Computed values

According to r²SCAN+rVV10, C6H10N2O4 (Ibam) has an electron DOS mass m_de of 9.7 m_0, a conduction-band effective DOS at room temperature of 7.5e+20 cm⁻³, an energy distance from the lowest conduction band to the next of 0.16 eV, a hole effective mass of 4.9 m_0, an effective hole mass for density of states calculations of 4.2 m_0 and an effective density of states at the valence band edge at room temperature of 2.2e+20 cm⁻³. At the r²SCAN+rVV10 level, C6H10GdN3O11P2 (C2/c) shows an electron DOS mass m_de of 6.8 m_0, a conduction-band effective DOS at room temperature of 4.5e+20 cm⁻³, an energy of the next same-spin conduction band above the lowest conduction band of 0.00 eV, an energy of the opposite-spin conduction band minimum above the CBM of 0.01 eV, a hole effective mass of 13 m_0 and an effective hole mass for density of states calculations of 9.6 m_0. At the r²SCAN+U level, CeCr(AsO4)2 (P-3) shows an electron DOS mass m_de of 44 m_0, a conduction-band effective DOS at room temperature of 7.3e+21 cm⁻³, an energy of the next same-spin conduction band above the lowest conduction band of 0.02 eV, an energy of the opposite-spin conduction band minimum above the CBM of 0.85 eV, an effective hole mass for density of states calculations of 38 m_0 and an effective density of states at the valence band edge at room temperature of 5.9e+21 cm⁻³. According to DFT-r2SCAN, the yttrium copper tin selenide YCuSnSe3 (Cmcm) has an electron DOS mass m_de of 2.2 m_0, a conduction-band effective DOS at room temperature of 8.4e+19 cm⁻³, an energy distance from the lowest conduction band to the next of 0.20 eV, a hole effective mass of 1.0 m_0, an effective hole mass for density of states calculations of 2.9 m_0 and an effective density of states at the valence band edge at room temperature of 1.3e+20 cm⁻³.